formula; case; method; remark; result
SiHF on a C54 TiSi2(131) surface terminated by both Si and Ti atoms (indexed with a < b < c); -; rev-vdW-DF2; some starts fell apart, so it may be short-lived; "net Bader charge of the adsorbate -0.44 e; adsorption-induced work function change at a coverage of one adsorbate per 1.11 nm² 0.39 eV; top harmonic vibrational frequency of the adsorbed species 1329 1/cm"
the aqueous cleavage of the Ta-O bond of TaO(OH)2-OTaO(OH)2 (a cluster model of Ta2O5) by water; 3 further explicit waters, in pure water, hydrolysis; ωB97M-V/SMD//B3LYP-D4; "this method missed its lab check; includes the metal's uptake of water; the metal may hold too few waters; forms with a further bridge, which can be much lower, were left out"; "electronic energy of the pre-reaction complex with respect to the separated reactants -137.7 kJ/mol; ΔE_elec(TS, Ta–O cleavage) vs. separated reactants -72.8 kJ/mol; electronic energy of the post-reaction complex with respect to the separated reactants -105.6 kJ/mol"
gas-phase reaction HfI4 + NH3 → HfI3(NH2) + HI; -; CCSD(T)//PBE0-D3(BJ); "not checked against measurements; the barrier from the reactants' complex may be much higher"; HTS − ΣH(separated reactants) at 298 K, one step 74.7 kJ/mol
adsorbed cyclo-C(CH2)CHCHCHCH on the (111) surface of platinum; -; RPBE//rev-vdW-DF2; the same calculation in rev-vdW-DF2 missed its lab check on binding energies; "adsorption free energy in the harmonic approximation at 200 °C and 10 Pa -0.08 eV; adsorption free energy in the harmonic approximation at 300 °C and 10 Pa 0.22 eV; adsorption free energy in the harmonic approximation at 400 °C and 10 Pa 0.51 eV"
CH(ads) on Al3Ta(110) with Al termination; -; r2SCAN+rVV10//rev-vdW-DF2; the same calculation in rev-vdW-DF2 missed its lab check; formation energy relative to CH4(g) and H2(g) 1.62 eV
water interstitial (H2O or 2 OH) in amorphous In-Ga-Zn oxide of atomic ratio In:Ga:Zn = 3:1:1; at a site beside a void where it rests at charge 0 as two hydroxyls, with O bonded to Zn at 2.04 Å, Zn at 2.08 Å, Zn at 2.12 Å, and O bonded to Ga at 2.10 Å, In at 2.12 Å, Zn at 2.12 Å; r2SCAN meta-GGA; "a learned potential made the glass; not checked against measurements, and a related check on crystals missed; one site in one model"; ΔE(molecule → 2 OH) -0.48 eV
gas-phase ion-pair formation e⁻ + InH(NEt2) → In(NEt2)⁺ + H⁻ + e⁻; -; r2SCAN-D4//ωB97X-D3(BJ); not checked against measurements; reaction threshold energy from thermochemistry at 0 K 7.11 eV
47° asymmetrical (1 -1 0)//(-1 -5 2) grain boundary of CuAl2 (θ phase); -; GGA-PBEsol; "not checked against measurements; sensitive to the k-points"; grain boundary energy per unit area 0.51 J m-2